| crystal | space group | method | result |
|---|---|---|---|
| ScPd4Cu | C2/m | r2SCAN | average Bader charge of Sc 1.65 e; average Bader charge of Pd -0.44 e; average Bader charge of Cu 0.10 e |
| Y2AuSi2 | C2/m | r2SCAN | average Bader charge of Y 1.60 e; average Bader charge of Au -1.38 e; average Bader charge of Si -0.91 e |